Compound; Symmetry; Method; Result
Pd5CuZn2; Pbam; r²SCAN; "plasma frequency 4.04 eV; rms Fermi velocity 4.76 ×10⁵ m/s; resistivity times mean free path 16.0 ×10⁻¹⁶ Ω m²; lowest plasma frequency 3.29 eV; highest plasma frequency 4.44 eV; resistivity times mean free path along best axis 13.7 ×10⁻¹⁶ Ω m²"
Mn2Al5; P63/mmc; r²SCAN; "plasma frequency 1.97 eV; rms Fermi velocity 2.80 ×10⁵ m/s; resistivity times mean free path 40.5 ×10⁻¹⁶ Ω m²; lowest plasma frequency 1.92 eV; highest plasma frequency 2.05 eV; resistivity times mean free path along best axis 36.1 ×10⁻¹⁶ Ω m²"
LiHAt; C2/m; r2SCAN+rVV10; "nearest neighbours (H–H) 0.74 Å; nearest neighbours (Li–At) 2.85 Å"
Rb2HgGeBr6; R-3; r2SCAN+rVV10; distance to the next valence band 1.25 eV